DFT results

r²SCAN gives the (010) surface of β-WB (Cmcm) a surface energy of 2.61 J/m².
r²SCAN gives the (20-23) surface of Nb4GaC2 (P63/mmc) a surface energy of 2.58 J/m².
r²SCAN gives the (0 1 0) surface of Pd13B2 (P-1) a surface energy of 1.73 J/m².
r²SCAN predicts that the (1 0 0) surface of Ti2NbZn (Fm-3m) has a surface energy of 2.07 J/m².
r²SCAN predicts that the (1 0 4) surface of TbNi2Si2 (I4/mmm) (no spin) has a surface energy of 1.72 J/m².
r²SCAN predicts that the (0 1 0) surface of Zn16VW7O32 (C2) has a surface energy of 0.34 J/m².
r2SCAN+rVV10 predicts that the (3 1 0) surface of A15 Ti3Ir (Pm-3n) has a surface energy of 2.57 J/m².
r²SCAN gives the (0 1 0) surface of Pr3BiO4Br4 (Pmm2) (remark: perhaps lowered by a distortion) a surface energy of 0.72 J/m².
r²SCAN gives the (1 0 0) surface of β-digallium triselenide (remark: may be polar) a surface energy of 0.46 J/m².
r²SCAN predicts that the (1 0 0) surface of TiMnIr2 (P4/mmm) has a surface energy of 2.71 J/m².
r2SCAN+rVV10 predicts that the (1 0 2) surface of ordered ZnSn0.5Si0.5As2 (I-4) has a surface energy of 0.88 J/m².
r²SCAN gives the (1 0 0) surface of chalcopyrite zinc silicon arsenide a surface energy of 0.91 J/m².